Calculated properties

Task: estimate the PBEsol result for the (010) surface of TiCo2NiSi2 (P21/m) (3.6 Å film).
Answer: surface energy σ 2.38 J/m²

Task: estimate the HSE12 result for the (100) surface of KLi2SbSe4 (I-42m) (3.5 Å film).
Answer: calculated bandgap 3.17 eV

Task: estimate the r2SCAN+SOC result for Li substituting for Cu in TiAgCu4 (F-43m) (1 in 16) (remark: doubtful: it includes the strain energy of another functional's geometry).
Answer: ΔE_sub 0.16 eV

Task: estimate the r2SCAN+D3(BJ)-ATM result for the (100) surface of Zr2PdGe2 (P4/mbm) (9.9 Å film).
Answer: workfunction 3.46 eV